Relaxed structures from a DFT study of these cases:
- a regular Si-Si bond with added O near the interface of Si4O5N2 on Si(001)
- a regular Si-Si bond near the interface of Si4O5N2 on Si(001)

They can include metastable forms and reference structures, such as a clean host or a free molecule. Learned potentials proposed many of the starting structures, and made any amorphous part.

A periodic cell (H6N22O55Si154, charge +1, net moment 1 μB), relaxed in r2SCAN:
237
Lattice="11.5491 0 0 0 11.5491 0 -0.5436 -0.5228 28.8671" pbc="T T T"
O 10.937 7.274 0.165
O 6.565 3.24 0.308
O 3.289 11.332 0.294
O 0.372 11.354 0.283
Si 9.342 3.821 0.402
Si 10.273 11.41 0.465
Si 2.271 3.543 0.59
Si 4.589 7.52 0.65
Si 4.934 11.274 0.579
O 5.18 6.008 0.661
Si 9.478 7.438 0.98
Si 2.277 7.584 0.982
Si 5.144 3.325 1.081
Si 1.829 11.351 1.086
Si 9.491 1.79 1.751
O 5.535 8.095 1.848
Si 9.531 9.572 1.94
Si 1.751 5.517 1.971
Si 9.268 5.475 2.138
Si 5.413 1.397 2.231
Si 1.802 1.835 2.196
Si 5.375 5.321 2.187
Si 1.798 9.416 2.35
Si 5.513 9.69 2.278
Si 7.545 1.715 3.261
Si 11.323 5.528 3.345
Si 11.299 1.865 3.354
Si 7.358 5.612 3.444
Si 7.599 9.662 3.38
Si 11.316 9.456 3.488
Si 3.524 5.61 3.551
Si 3.608 1.721 3.663
Si 3.652 9.589 3.723
Si 7.466 3.645 4.739
Si 7.476 7.626 4.707
Si 7.567 -0.063 4.82
Si 11.337 3.701 4.822
Si 11.313 7.477 4.764
Si 11.331 11.452 4.755
Si 3.647 3.704 4.925
Si 3.638 7.555 4.899
Si 3.592 11.439 5.076
Si 9.386 7.539 6.124
Si 9.458 -0.104 6.188
Si 1.692 3.688 6.228
Si 5.607 3.676 6.208
Si 9.39 3.699 6.152
Si 1.67 7.544 6.183
Si 5.606 7.563 6.175
Si 5.63 11.431 6.213
Si 1.611 -0.113 6.258
Si 5.617 5.632 7.543
Si 9.397 5.631 7.527
Si 1.661 9.476 7.542
Si 5.588 9.487 7.546
Si 9.428 9.481 7.504
Si 1.689 1.787 7.609
Si 5.597 1.772 7.588
Si 9.436 1.796 7.565
Si 1.708 5.633 7.57
Si 3.651 1.756 8.913
Si 7.514 1.764 8.933
Si 3.668 5.638 8.903
Si 7.51 5.636 8.934
Si 11.325 5.639 8.922
Si 3.618 9.498 8.86
Si 7.515 9.494 8.898
Si 11.322 9.492 8.916
Si 11.337 1.784 8.962
Si 3.639 7.599 10.244
Si -0.193 -0.154 10.315
Si 3.639 -0.165 10.275
Si 7.507 -0.154 10.309
Si -0.192 3.704 10.291
Si 3.664 3.683 10.25
Si 7.504 3.689 10.264
Si -0.193 7.588 10.273
Si 7.513 7.586 10.268
Si 1.756 3.665 11.632
Si 5.581 3.691 11.619
Si 9.419 3.65 11.612
Si 9.442 7.611 11.625
Si 5.566 7.665 11.6
Si 1.748 -0.167 11.686
Si 5.549 -0.157 11.654
Si 9.436 -0.149 11.679
Si 1.733 7.565 11.652
Si 9.469 5.619 12.838
Si 5.523 5.701 12.839
Si 5.553 1.764 13.008
Si 1.748 5.594 12.958
Si 1.74 1.76 13.054
Si 9.434 1.765 13.05
Si 1.797 9.466 13.078
Si 5.605 9.527 13.102
Si 9.438 9.499 13.069
Si 7.503 5.78 14.04
Si -0.22 5.443 14.246
Si 3.687 5.679 14.311
Si -0.189 1.711 14.438
Si 7.473 1.729 14.379
Si 3.667 1.815 14.436
Si -0.161 9.425 14.396
Si 3.708 9.463 14.527
Si 7.547 9.628 14.511
Si 7.324 3.864 15.283
Si -0.123 7.369 15.523
Si 7.526 7.553 15.589
Si 3.613 3.811 15.744
Si -0.179 -0.234 15.808
Si 3.737 -0.098 15.818
Si -0.26 3.617 15.828
Si 3.735 7.479 15.878
Si 7.625 -0.012 16.053
Si 9.07 3.863 16.744
Si 5.625 4.445 16.806
Si 9.49 7.087 16.773
Si 1.683 6.888 16.936
Si 1.751 0.166 17.035
H 1.727 1.665 17.043
Si 5.785 6.799 16.957
Si 1.707 4.374 17.068
Si 5.588 -0.043 17.313
N 9.299 5.43 17.405
Si 9.691 -0.036 17.482
O 8.311 2.76 17.768
O 1.369 7.857 18.232
O 5.377 10.105 18.205
O 6.051 3.949 18.347
N 5.665 1.34 18.429
N 9.788 7.635 18.409
O 10.254 1.126 18.529
O 1.993 3.697 18.543
O 6.303 6.964 18.51
O 9.484 10.235 18.46
Si 6.915 2.595 18.608
Si 9.725 6.005 18.942
Si 1.86 -0.062 19.376
O 11.161 5.442 19.446
Si 9.401 8.934 19.422
N 3.578 -0.11 19.615
O 3.429 8.662 19.554
Si 4.445 9.931 19.553
Si 1.821 8.373 19.694
Si 4.559 1.313 19.797
Si 7.161 7.049 19.889
Si 10.883 1.322 20.036
N 1.062 1.479 19.954
Si 1.943 3.029 20.027
N 7.814 8.655 20.011
O 7.429 2.31 20.106
N 8.516 5.914 20.122
N 1.204 9.987 20.081
N 3.504 2.518 20.569
O 1.383 7.092 20.677
O 7.577 -0.311 20.806
Si 0.473 5.692 20.808
O 10.385 9.021 20.764
O 5.429 9.695 20.813
O 10.606 -0.011 20.896
O 10.175 2.502 20.902
H 6.17 6.813 20.939
O 1.353 4.288 20.966
Si 7.034 9.735 21.07
Si 7.074 1.178 21.237
Si -0.099 10.196 21.192
N 5.392 1.157 21.347
Si 9.053 5.633 21.728
N 10.79 5.849 22.029
H 2.929 0.516 22.091
Si 3.903 1.611 22.076
O 8.649 4.15 22.228
Si 9.282 2.668 22.271
O 8.027 1.644 22.456
O 8.141 6.686 22.552
O 7.347 9.261 22.601
O 0.51 10.4 22.694
Si 7.266 7.803 23.306
O 5.676 7.419 23.352
O 3.965 2.055 23.647
O 10.203 2.452 23.576
H 1.388 4.756 23.701
Si 11.021 6.121 23.721
O 10.862 7.705 24.087
Si 0.997 10.909 24.184
H 7.104 4.404 24.285
N 0.92 5.407 24.318
O 3.256 8.094 24.312
O 2.499 -0.037 24.365
O 9.703 5.499 24.453
O 0.06 0.571 24.697
Si 4.731 7.506 24.662
Si 3.603 1.03 24.901
N 7.876 7.721 24.907
Si 10.463 1.672 24.964
N 7.153 4.951 25.134
N 0.907 9.484 25.128
O 4.911 0.181 25.339
O 4.63 6.015 25.343
Si 8.442 6.065 25.299
Si 10.945 8.734 25.345
O 9.819 9.888 25.417
O 9.172 0.891 25.546
Si 2.229 8.5 25.526
N 5.404 8.586 25.817
Si 1.434 5.526 25.966
Si 7.088 8.792 26.01
N 7.287 10.499 25.961
O 10.872 2.78 26.063
Si 5.78 5.158 26.126
O 3.14 1.934 26.165
O 1.867 7.067 26.198
Si 8.903 10.986 26.198
O 2.59 4.474 26.432
Si 5.943 -0.138 26.56
O 2.992 9.364 26.649
O 10.929 7.91 26.734
N 5.209 3.659 26.755
N 8.924 6.136 26.93
Si 3.52 3.271 27.033
N 0.078 5.251 27.006
O 6.54 1.257 27.094
Si 4.484 9.077 27.165
Si -0.296 3.614 27.381
O 6.336 6.017 27.403
Si 10.513 6.497 27.423
O 7.492 8.369 27.531
Si 6.429 2.771 27.621
O 9.211 11.003 27.798
O 7.928 3.352 27.85
Si 7.672 6.787 27.92
N 5.119 10.54 27.853
O 0.943 2.81 28.042
O 4.413 7.866 28.22
H 1.228 7.332 28.494
O 10.25 3.638 28.639
N 3.332 2.976 28.769

A periodic cell (H6N22O55Si154), relaxed in r2SCAN:
237
Lattice="11.5491 0 0 0 11.5491 0 -0.5436 -0.5228 28.8671" pbc="T T T"
O 10.895 7.287 0.147
O 3.295 11.292 0.298
O 0.388 11.352 0.284
Si 10.292 11.412 0.483
Si 9.247 3.825 0.564
O 5.132 5.987 0.645
Si 4.538 7.501 0.619
Si 4.932 11.136 0.602
Si 5.16 2.991 0.701
Si 2.185 3.562 0.675
Si 9.456 7.444 0.992
Si 2.244 7.603 0.981
Si 1.839 11.347 1.103
Si 9.546 1.78 1.803
O 5.654 3.952 1.936
O 5.477 7.997 1.876
Si 9.543 9.579 1.949
Si 1.799 5.553 2.025
Si 5.47 1.262 2.15
Si 1.829 1.821 2.228
Si 5.51 5.545 2.215
Si 9.377 5.522 2.221
Si 5.512 9.609 2.279
Si 1.808 9.428 2.371
Si 7.562 1.724 3.248
Si 11.341 1.865 3.402
Si 11.402 5.571 3.421
Si 7.606 9.668 3.377
Si 7.465 5.724 3.509
Si 11.329 9.464 3.509
Si 3.694 1.748 3.614
Si 3.604 5.673 3.565
Si 3.67 9.606 3.739
Si 7.489 3.685 4.716
Si 7.579 -0.048 4.811
Si 11.351 7.515 4.817
Si 7.536 7.689 4.779
Si 11.354 11.458 4.779
Si 3.702 3.73 4.889
Si 11.374 3.713 4.851
Si 3.668 7.589 4.931
Si 3.629 -0.063 5.053
Si 5.652 -0.102 6.216
Si 9.471 -0.093 6.193
Si 1.75 3.701 6.22
Si 5.641 3.702 6.203
Si 9.405 3.715 6.151
Si 1.708 7.573 6.222
Si 5.638 7.593 6.206
Si 9.433 7.577 6.185
Si 1.656 -0.094 6.256
Si 9.417 5.642 7.543
Si 9.457 9.516 7.543
Si 1.718 1.806 7.608
Si 5.621 1.793 7.582
Si 9.45 1.812 7.565
Si 1.739 5.642 7.577
Si 5.644 5.648 7.553
Si 1.692 9.51 7.56
Si 5.613 9.515 7.567
Si 3.677 1.772 8.915
Si 7.531 1.779 8.938
Si 7.53 5.648 8.949
Si 11.351 5.646 8.929
Si 3.693 5.651 8.915
Si 3.642 9.519 8.881
Si 7.536 9.514 8.921
Si 11.356 9.521 8.939
Si 11.36 1.801 8.958
Si -0.176 -0.127 10.331
Si 3.656 -0.144 10.288
Si 7.521 -0.135 10.325
Si -0.179 3.713 10.299
Si 3.681 3.694 10.259
Si 7.518 3.699 10.276
Si -0.176 7.602 10.278
Si 3.656 7.613 10.256
Si 7.529 7.6 10.282
Si 1.769 3.672 11.638
Si 5.594 3.699 11.63
Si 9.432 3.659 11.62
Si 9.459 7.62 11.632
Si 5.58 7.674 11.611
Si 1.765 -0.149 11.697
Si 5.561 -0.142 11.665
Si 9.45 -0.132 11.691
Si 1.746 7.573 11.659
Si 9.476 5.627 12.846
Si 5.534 5.709 12.849
Si 5.559 1.774 13.021
Si 1.754 5.6 12.965
Si 1.747 1.773 13.068
Si 9.438 1.779 13.064
Si 1.802 9.477 13.081
Si 5.612 9.537 13.111
Si 9.446 9.509 13.076
Si 7.511 5.785 14.046
Si -0.216 5.447 14.25
Si 3.692 5.682 14.313
Si -0.186 1.719 14.445
Si 7.475 1.736 14.387
Si 3.673 1.824 14.444
Si -0.154 9.431 14.399
Si 3.711 9.469 14.529
Si 7.553 9.635 14.516
Si 7.322 3.868 15.291
Si -0.127 7.373 15.526
Si 7.524 7.559 15.593
Si -0.187 -0.23 15.813
Si 3.734 -0.093 15.82
Si -0.265 3.621 15.838
Si 3.611 3.817 15.753
Si 3.73 7.482 15.877
Si 7.619 -0.008 16.059
Si 9.065 3.862 16.747
Si 5.621 4.45 16.81
Si 9.484 7.09 16.772
Si 5.775 6.803 16.95
Si 1.68 6.884 16.93
Si 1.745 0.175 17.029
H 1.728 1.674 17.05
Si 1.701 4.376 17.07
Si 5.58 -0.041 17.314
N 9.287 5.433 17.404
Si 9.677 -0.04 17.48
O 8.305 2.764 17.784
O 1.36 7.845 18.232
O 5.364 10.108 18.211
N 5.651 1.343 18.435
O 6.042 3.953 18.356
N 9.773 7.633 18.414
O 10.24 1.115 18.538
O 6.277 6.974 18.508
O 9.465 10.233 18.465
Si 6.904 2.598 18.613
O 1.983 3.706 18.552
Si 9.704 6.003 18.94
Si 1.844 -0.061 19.364
O 11.136 5.436 19.45
Si 9.381 8.931 19.422
N 3.561 -0.111 19.617
O 3.412 8.66 19.56
Si 4.426 9.931 19.552
Si 1.803 8.368 19.69
Si 4.542 1.313 19.797
Si 7.136 7.048 19.884
Si 10.869 1.316 20.04
N 1.046 1.48 19.955
Si 1.924 3.03 20.031
N 7.796 8.651 20.016
O 7.41 2.305 20.114
N 8.485 5.907 20.113
N 1.184 9.984 20.059
N 3.485 2.516 20.576
O 1.354 7.093 20.68
O 7.557 -0.318 20.814
Si 0.444 5.69 20.812
O 10.366 9.017 20.763
O 5.407 9.692 20.814
O 10.603 -0.013 20.914
O 10.151 2.495 20.899
H 6.144 6.813 20.933
O 1.325 4.285 20.974
Si 7.011 9.728 21.072
Si 7.051 1.171 21.24
Si -0.108 10.184 21.182
N 5.37 1.149 21.351
Si 9.012 5.624 21.718
N 10.745 5.847 22.021
H 2.9 0.509 22.086
Si 3.878 1.6 22.077
O 8.618 4.139 22.222
Si 9.257 2.659 22.267
O 8.004 1.634 22.461
O 8.098 6.674 22.544
O 7.307 9.249 22.605
O 0.528 10.349 22.674
O 5.637 7.391 23.348
Si 7.224 7.788 23.306
O 10.183 2.441 23.566
O 3.941 2.031 23.651
H 1.234 4.676 23.738
Si 10.955 6.132 23.711
O 10.805 7.718 24.06
Si 1.003 10.867 24.162
H 7.064 4.355 24.317
N 0.849 5.421 24.305
O 3.217 8.056 24.322
O 2.512 -0.095 24.358
O 9.641 5.507 24.451
O 0.058 0.538 24.627
Si 4.699 7.477 24.665
Si 3.575 1.011 24.908
Si 10.488 1.652 24.941
N 7.834 7.713 24.905
N 0.879 9.46 25.124
N 7.103 4.918 25.155
Si 8.376 6.054 25.307
Si 10.903 8.732 25.329
O 4.903 0.227 25.4
O 4.59 5.995 25.355
O 9.792 9.897 25.408
Si 2.191 8.466 25.534
O 9.203 0.899 25.58
N 5.376 8.585 25.794
O 11.005 2.753 25.994
Si 1.328 5.514 25.962
Si 7.059 8.793 26.013
N 7.276 10.508 25.987
O 3.022 1.913 26.134
Si 5.723 5.112 26.148
O 1.795 7.042 26.204
Si 8.897 10.992 26.219
O 2.456 4.438 26.403
Si 5.941 -0.126 26.613
O 10.865 7.895 26.706
O 2.961 9.326 26.654
N 5.083 3.637 26.759
N 8.852 6.13 26.935
Si 3.391 3.256 27.005
N -0.021 5.235 27.004
O 6.56 1.261 27.184
Si 4.465 9.06 27.15
Si -0.436 3.602 27.359
O 6.277 5.993 27.408
Si 10.439 6.496 27.414
O 7.435 8.35 27.537
Si 6.065 2.667 27.85
O 9.215 10.988 27.815
Si 7.606 6.765 27.939
N 5.106 10.503 27.858
O 4.417 7.845 28.205
O 0.669 2.849 28.252
O 9.807 3.577 28.28
O 7.344 3.408 28.518
H 1.159 7.341 28.505
N 3.173 2.947 28.726

A periodic cell (H6N22O55Si154, charge +1, net moment 1 μB), relaxed in r2SCAN:
237
Lattice="11.5491 0 0 0 11.5491 0 -0.5436 -0.5228 28.8671" pbc="T T T"
O 5.072 5.892 0.239
O 10.943 7.246 0.167
O 0.428 11.35 0.268
O 3.354 11.359 0.325
O 5.859 2.98 0.531
Si 10.332 11.412 0.472
Si 9.305 3.84 0.567
Si 4.582 7.411 0.581
Si 5.002 11.279 0.573
Si 2.033 3.574 0.659
Si 4.821 4.401 0.819
Si 9.498 7.45 0.997
Si 2.285 7.545 1.006
Si 1.876 11.351 1.094
O 5.628 7.976 1.695
Si 9.636 1.796 1.793
Si 5.685 1.682 1.857
Si 9.586 9.579 1.948
Si 1.664 5.546 2.046
Si 1.853 1.83 2.21
Si 9.321 5.522 2.224
Si 5.575 9.558 2.229
Si 1.847 9.411 2.339
Si 5.36 4.817 2.983
Si 7.659 1.774 3.232
Si 3.83 1.889 3.439
Si 11.393 1.87 3.421
Si 7.634 9.62 3.367
Si 11.319 5.578 3.479
Si 11.371 9.463 3.499
Si 7.461 5.605 3.594
Si 3.385 5.682 3.687
Si 3.73 9.557 3.68
Si 7.588 -0.059 4.762
Si 7.58 3.623 4.832
Si 11.34 7.532 4.836
Si 7.515 7.646 4.774
Si 11.391 11.455 4.769
Si 3.741 -0.013 4.875
Si 3.685 3.71 4.942
Si 11.389 3.701 4.884
Si 3.649 7.613 4.978
Si 1.753 -0.068 6.157
Si 5.674 -0.095 6.178
Si 9.488 -0.099 6.163
Si 5.658 3.682 6.229
Si 9.473 3.671 6.245
Si 5.636 7.572 6.22
Si 9.419 7.554 6.189
Si 1.735 3.666 6.279
Si 1.692 7.581 6.251
Si 1.723 9.55 7.527
Si 5.614 9.521 7.547
Si 9.447 9.512 7.525
Si 1.733 1.758 7.619
Si 5.628 1.769 7.593
Si 9.477 1.758 7.606
Si 1.751 5.637 7.593
Si 5.656 5.633 7.572
Si 9.439 5.633 7.571
Si 3.686 1.752 8.927
Si 7.538 1.758 8.949
Si 3.703 5.639 8.929
Si 11.37 5.637 8.95
Si 3.652 9.518 8.875
Si 7.535 9.514 8.913
Si 11.37 9.535 8.906
Si -0.166 1.749 8.983
Si 7.543 5.636 8.964
Si 3.661 -0.16 10.299
Si 7.52 -0.151 10.337
Si -0.164 3.687 10.298
Si 3.689 3.678 10.266
Si 7.525 3.682 10.282
Si -0.157 7.613 10.265
Si 3.667 7.61 10.254
Si 7.533 7.598 10.28
Si -0.171 -0.159 10.358
Si 9.443 3.641 11.62
Si 1.776 3.656 11.645
Si 5.6 3.686 11.636
Si 9.471 7.621 11.622
Si 5.586 7.668 11.614
Si 1.772 -0.17 11.711
Si 5.563 -0.156 11.677
Si 9.449 -0.15 11.704
Si 1.755 7.57 11.658
Si 9.484 5.62 12.833
Si 5.537 5.7 12.85
Si 5.56 1.762 13.028
Si 1.755 5.591 12.963
Si 1.748 1.758 13.076
Si 9.44 1.766 13.071
Si 1.81 9.461 13.093
Si 5.614 9.525 13.121
Si 9.445 9.495 13.086
Si 7.519 5.775 14.041
Si -0.216 5.436 14.249
Si 3.692 5.674 14.312
Si 7.475 1.725 14.392
Si -0.152 9.416 14.402
Si -0.186 1.705 14.453
Si 3.674 1.813 14.451
Si 3.714 9.458 14.541
Si 7.551 9.624 14.524
Si 7.321 3.859 15.29
Si -0.132 7.36 15.529
Si 7.52 7.546 15.593
Si -0.19 -0.247 15.816
Si 3.732 -0.102 15.829
Si -0.27 3.611 15.842
Si 3.607 3.809 15.755
Si 3.726 7.471 15.881
Si 7.61 -0.016 16.067
Si 9.057 3.85 16.754
Si 5.618 4.44 16.81
Si 9.477 7.083 16.774
Si 5.769 6.793 16.948
Si 1.674 6.874 16.933
Si 1.74 0.167 17.033
H 1.721 1.666 17.047
Si 1.696 4.368 17.074
Si 5.569 -0.048 17.33
N 9.277 5.425 17.402
Si 9.668 -0.055 17.477
O 8.294 2.757 17.794
O 1.348 7.838 18.232
O 5.351 10.102 18.225
O 6.033 3.945 18.358
N 9.756 7.626 18.418
O 10.238 1.105 18.522
N 5.637 1.334 18.453
O 6.262 6.972 18.508
O 9.443 10.227 18.47
Si 6.892 2.589 18.623
O 1.979 3.7 18.558
Si 9.687 5.995 18.939
Si 1.834 -0.066 19.367
O 11.12 5.427 19.446
Si 9.364 8.925 19.428
N 3.547 -0.116 19.637
O 3.394 8.655 19.564
Si 4.41 9.924 19.563
Si 1.786 8.364 19.69
Si 4.526 1.308 19.817
Si 7.118 7.038 19.884
Si 10.857 1.312 20.026
N 1.034 1.476 19.954
Si 1.91 3.027 20.036
N 7.781 8.639 20.03
O 7.393 2.29 20.126
N 8.463 5.893 20.108
N 1.167 9.98 20.058
N 3.468 2.515 20.594
O 1.333 7.09 20.681
O 7.533 -0.335 20.838
Si 0.427 5.686 20.806
O 10.349 9.017 20.77
O 5.386 9.677 20.829
O 10.583 -0.011 20.907
O 10.13 2.494 20.874
H 6.129 6.801 20.936
O 1.307 4.283 20.978
Si 6.989 9.71 21.087
Si -0.125 10.188 21.177
Si 7.031 1.157 21.253
N 5.35 1.148 21.377
Si 8.992 5.605 21.707
N 10.72 5.844 22.01
H 2.88 0.52 22.119
Si 3.859 1.609 22.097
Si 9.242 2.643 22.244
O 8.605 4.122 22.221
O 7.991 1.622 22.468
O 8.087 6.646 22.555
O 7.272 9.217 22.623
O 0.516 10.374 22.67
Si 7.209 7.753 23.312
O 5.632 7.321 23.375
O 10.185 2.405 23.53
O 3.911 2.046 23.681
H 1.257 4.74 23.675
Si 10.924 6.128 23.694
O 10.756 7.705 24.074
Si 0.991 10.866 24.161
N 0.835 5.443 24.267
O 3.23 8.009 24.328
O 2.498 -0.089 24.393
H 7.053 4.32 24.383
O 9.632 5.476 24.455
O 0.045 0.525 24.663
Si 4.706 7.431 24.693
Si 3.566 1.012 24.928
Si 10.461 1.639 24.917
N 7.817 7.682 24.918
N 0.873 9.437 25.093
N 7.119 4.861 25.236
Si 8.384 6.032 25.326
Si 10.902 8.716 25.334
O 4.922 0.251 25.394
O 4.618 5.959 25.428
O 9.788 9.877 25.428
Si 2.19 8.457 25.513
O 9.176 0.89 25.57
N 5.372 8.564 25.808
Si 1.339 5.518 25.907
O 10.935 2.774 25.956
Si 7.054 8.78 26.018
N 7.273 10.503 25.99
O 3.056 1.88 26.215
O 2.478 4.409 26.239
Si 5.754 5.101 26.234
O 1.814 7.034 26.202
Si 8.897 10.982 26.22
Si 5.926 -0.161 26.606
O 2.946 9.361 26.611
O 10.905 7.894 26.727
N 5.081 3.627 26.939
N 8.895 6.142 26.942
Si 3.341 3.28 27.002
N 0.026 5.223 26.991
Si 4.428 9.05 27.141
O 6.475 1.201 27.326
Si -0.444 3.601 27.318
Si 10.487 6.486 27.423
O 6.336 6.01 27.451
O 7.457 8.368 27.544
N 5.1 10.478 27.836
O 9.226 11.004 27.816
Si 6.136 2.648 27.901
Si 7.668 6.794 27.951
O 0.6 2.741 28.201
O 4.298 7.845 28.184
O 9.849 3.683 28.305
O 7.425 3.393 28.465
H 1.245 7.261 28.507
N 3.008 3.252 28.725

A periodic cell (H6N22O55Si154), relaxed in r2SCAN:
237
Lattice="11.5491 0 0 0 11.5491 0 -0.5436 -0.5228 28.8671" pbc="T T T"
O 5.012 6.088 0.025
O 6.404 3.675 0.236
O 10.915 7.261 0.163
O 0.399 11.341 0.328
Si 9.343 3.819 0.394
O 3.336 11.402 0.372
Si 10.299 11.403 0.519
Si 2.275 3.562 0.575
Si 5.075 4.569 0.587
Si 4.544 7.537 0.553
Si 4.982 11.507 0.638
Si 9.458 7.415 0.99
Si 2.275 7.526 1.058
Si 1.857 11.36 1.143
O 5.61 8.066 1.668
Si 9.537 1.786 1.783
Si 1.758 5.453 2.037
Si 9.548 9.535 1.966
Si 9.247 5.436 2.147
Si 1.867 1.846 2.22
Si 5.507 1.901 2.344
Si 5.564 9.639 2.257
Si 1.817 9.394 2.363
Si 5.378 4.452 2.769
Si 7.633 1.679 3.36
Si 11.352 1.84 3.381
Si 11.308 5.471 3.384
Si 7.612 9.545 3.408
Si 7.39 5.422 3.547
Si 11.337 9.402 3.51
Si 3.646 1.674 3.728
Si 3.475 5.393 3.693
Si 3.704 9.448 3.706
Si 7.464 7.5 4.734
Si 11.318 7.421 4.786
Si 7.583 11.386 4.838
Si 11.352 11.405 4.765
Si 7.577 3.53 4.902
Si 11.341 3.644 4.88
Si 3.673 7.422 4.909
Si 3.632 11.325 5.045
Si 3.556 3.557 5.114
Si 9.39 7.448 6.149
Si 1.688 7.451 6.194
Si 5.614 7.475 6.22
Si 5.644 11.354 6.231
Si 9.478 11.365 6.207
Si 5.614 3.592 6.267
Si 9.456 3.608 6.29
Si 1.648 11.35 6.251
Si 1.624 3.584 6.374
Si 1.669 9.396 7.545
Si 9.432 9.401 7.523
Si 5.599 1.683 7.628
Si 9.457 1.682 7.638
Si 1.699 5.572 7.631
Si 5.624 5.553 7.593
Si 9.419 5.572 7.596
Si 5.594 9.416 7.57
Si 1.667 1.657 7.677
Si 3.648 1.681 8.949
Si 3.668 5.573 8.947
Si 3.616 9.431 8.88
Si 7.52 9.427 8.923
Si 11.332 9.411 8.934
Si 7.514 1.685 8.975
Si 11.338 1.665 9.041
Si 7.516 5.572 8.981
Si 11.332 5.585 8.994
Si -0.193 3.624 10.326
Si 3.659 3.613 10.282
Si 7.503 3.618 10.298
Si 3.635 7.543 10.276
Si 7.511 7.529 10.306
Si 11.353 7.536 10.326
Si 3.63 11.312 10.307
Si 7.5 11.32 10.348
Si 11.347 11.291 10.377
Si 5.575 3.633 11.646
Si 9.415 3.589 11.644
Si 5.559 7.616 11.63
Si 1.752 3.604 11.664
Si 1.732 7.515 11.69
Si 9.434 7.562 11.666
Si 1.746 11.315 11.725
Si 5.538 11.332 11.684
Si 9.422 11.328 11.724
Si 5.514 5.648 12.861
Si 9.457 5.564 12.864
Si 5.54 1.709 13.034
Si 1.737 5.538 12.985
Si 1.727 1.704 13.085
Si 9.42 1.709 13.081
Si 1.789 9.412 13.12
Si 9.418 9.442 13.118
Si 5.592 9.477 13.138
Si 7.49 5.736 14.058
Si -0.234 5.4 14.267
Si 3.675 5.634 14.328
Si 7.456 1.686 14.401
Si -0.173 9.383 14.427
Si -0.204 1.672 14.462
Si 3.654 1.772 14.459
Si 7.527 9.588 14.547
Si 3.696 9.421 14.56
Si 7.302 3.823 15.303
Si -0.145 7.327 15.545
Si 7.501 7.511 15.608
Si -0.197 -0.268 15.831
Si 3.721 -0.135 15.845
Si 3.589 3.771 15.767
Si -0.286 3.581 15.853
Si 3.713 7.436 15.893
Si 7.605 -0.044 16.08
Si 9.045 3.835 16.761
Si 5.597 4.417 16.815
Si 9.463 7.057 16.784
Si 1.663 6.857 16.949
Si 1.732 0.15 17.048
Si 5.755 6.768 16.968
H 1.717 1.649 17.052
Si 1.678 4.349 17.077
Si 5.569 -0.065 17.335
N 9.258 5.404 17.427
Si 9.669 -0.053 17.49
O 8.283 2.737 17.793
O 1.36 7.843 18.24
O 5.351 10.092 18.24
N 5.64 1.327 18.446
O 6.019 3.938 18.365
N 9.755 7.614 18.421
O 10.227 1.116 18.536
O 6.252 6.955 18.527
O 9.473 10.221 18.476
Si 6.883 2.588 18.622
O 1.954 3.691 18.563
Si 9.677 5.988 18.957
Si 1.827 -0.067 19.384
Si 9.374 8.919 19.428
O 11.113 5.422 19.458
N 3.545 -0.116 19.637
O 3.401 8.657 19.595
Si 4.415 9.927 19.583
Si 1.791 8.366 19.703
Si 4.526 1.308 19.803
Si 7.114 7.057 19.898
Si 10.844 1.318 20.044
N 1.024 1.474 19.973
Si 1.901 3.025 20.042
N 7.78 8.661 20.01
O 7.385 2.334 20.13
N 8.461 5.919 20.137
N 1.166 9.979 20.08
N 3.469 2.519 20.571
O 1.344 7.086 20.683
O 7.545 -0.287 20.783
Si 0.427 5.691 20.813
O 10.352 9.011 20.775
O 5.407 9.702 20.841
O 10.561 -0.018 20.898
O 10.131 2.499 20.909
O 1.305 4.285 20.984
H 6.128 6.837 20.957
Si 7.017 9.757 21.065
Si 7.035 1.19 21.245
Si -0.136 10.194 21.19
N 5.354 1.157 21.357
Si 8.997 5.657 21.742
N 10.734 5.89 22.017
H 2.89 0.528 22.096
Si 3.865 1.621 22.074
O 8.61 4.167 22.24
Si 9.237 2.681 22.276
O 7.985 1.653 22.469
O 8.092 6.719 22.57
O 7.372 9.316 22.597
O 0.488 10.423 22.681
Si 7.246 7.87 23.32
O 5.645 7.55 23.354
O 3.928 2.079 23.638
O 10.153 2.472 23.582
H 1.313 4.849 23.68
Si 10.966 6.215 23.693
O 10.77 7.795 24.054
H 7.137 4.441 24.239
Si 0.968 10.938 24.168
N 0.884 5.553 24.267
O 3.226 8.196 24.306
O 2.48 -0.028 24.351
O 9.675 5.565 24.442
O 0.037 0.608 24.673
Si 4.702 7.623 24.667
Si 3.577 1.047 24.886
N 7.831 7.79 24.928
Si 10.448 1.709 24.973
N 7.134 5.018 25.068
N 0.852 9.523 25.114
O 4.913 0.252 25.339
O 4.606 6.114 25.299
Si 8.415 6.129 25.291
Si 10.896 8.778 25.346
Si 2.195 8.581 25.523
O 9.778 9.933 25.454
O 9.174 0.94 25.61
Si 1.402 5.612 25.913
N 5.359 8.688 25.851
O 10.893 2.836 26.032
Si 5.755 5.23 26.042
Si 7.048 8.864 26.047
N 7.268 10.577 26.02
O 3.081 1.947 26.138
O 2.542 4.496 26.206
O 1.87 7.137 26.202
Si 8.891 11.034 26.259
Si 5.913 -0.057 26.596
N 5.171 3.717 26.625
O 2.935 9.531 26.59
O 10.919 7.921 26.715
Si 3.459 3.343 26.893
N 8.917 6.173 26.914
N 0.092 5.282 26.994
O 6.444 1.331 27.208
Si 4.402 9.232 27.172
O 6.351 6.086 27.302
Si -0.292 3.642 27.374
Si 10.506 6.511 27.421
Si 6.374 2.881 27.598
O 7.479 8.414 27.554
O 7.919 3.324 27.842
O 9.227 11.021 27.849
Si 7.668 6.822 27.908
N 5.075 10.659 27.874
O 0.875 2.767 28.071
O 4.219 8.056 28.224
N 3.258 3.232 28.628
O 10.216 3.714 28.598
H 1.218 7.193 28.557
